First-principles data

Compound; Symmetry; System; Functional; Remark; Result; lab value
orthorhombic In₂AlSb₂As(100) surface; Imm2, No. 44; 4.4 Å thick; r2SCAN+D3(BJ); doubtful: it includes the strain energy of another functional's geometry; surface energy σ 0.5 J/m^2; -
diamond-cubic Ge(111) surface; -; 6.7 Å thick hydrogen-passivated film; DFT (PBEsol); -; ionisation energy 4.7 eV; -
BiNbO4; P2/c; -; DFT (PBE); -; formation energy -2.1 eV/atom; -
monoclinic ScInSi₂O₇; C2, No. 5; -; DFT-LDA; -; m_h* (harmonic average over directions) 2.215 m₀; -
OII-HfO₂(001) surface; -; 13.0 Å thick; HSE06@PBE; -; theoretical minimum direct energy gap 5.703 eV; bulk HfO2 (phase not stated): smallest direct gap = 5.9 eV
trigonal scandium indium gallium nitride Sc₆In₂GaN₉; P-31m, No. 162; -; DFT (PBE); -; "D_calc 5.487 g/cm^3; average nearest-neighbor distance 2.239 angstrom; a-axis lattice constant 5.590 angstrom; lattice constant c 7.775 angstrom; avg. distance from Ga to its 6 NNs 2.228 angstrom; avg. distance from In to its 6 NNs 2.314 angstrom"; -
rhombohedral GeSb₂Te₄; R-3m, No. 166; -; DFT (PBEsol); -; average DOS within approximately ±0.4 eV of the Fermi level 0.434 states/eV per atom; -
monoclinic Sb₄SeS₃I₄; Pm, No. 6; -; PET-MAD-S 1.6+D3(BJ) (machine-learned potential); -; B_0 21 GPa; -
orthorhombic In₃AsSb₂(010) surface; Imm2, No. 44; 6.8 Å thick; DFT (PBEsol); -; ionisation energy 4.8 eV; -
Ruddlesden-Popper Ba₂PbO₄(001) surface; -; 20.1 Å thick; DFT (PBE); -; electron affinity 2.8 eV; -
BiSbP2O10; P-1; -; DFT (PBEsol); -; formation energy -1.5 eV/atom; -
orthorhombic ordered Ga₀.₇₅Al₀.₂₅P₀.₇₅Sb₀.₂₅; Pmm2, No. 25; -; DFT (PBEsol); -; "D_calc 4.242 g/cm^3; average nearest-neighbor distance 2.393 angstrom; a-axis lattice constant 3.968 angstrom; b-axis lattice constant 7.948 angstrom; lattice constant c 5.596 angstrom; avg. distance from P to its 4 NNs 2.383 angstrom"; -
Janus SnSSe; -; 2D slab, number of layers: 3; r2SCAN+D3(BJ); doubtful; ionisation energy 6.0 eV; -
hexagonal Na₆SiTe(11-20) surface; P-6m2, No. 187; 8.0 Å thick; DFT-LDA; doubtful: it includes the strain energy of another functional's geometry; surface energy σ 0.3 J/m^2; -
triclinic Li₄SeSO₈; P-1, No. 2; -; DFT (PBEsol); -; average volume per atom 12 Å3/atom; -
orthorhombic NaO4Cl; Cmcm; (001) surface, 14.2 Å film; DFT (PBEsol); -; theoretical minimum direct energy gap 5.899 eV; -